LuAgS2 (I41md) (at 6 GPa) was studied in HSE06, where its calculated smallest direct gap equals 3.638 eV and its hole mass (harmonic mean over directions) equals 0.427 m_e. Within HSE06+D3(BJ), monoclinic TiZrS2Se2 (C2/m, monoclinic) is found to have a calculated smallest direct gap of 0.518 eV.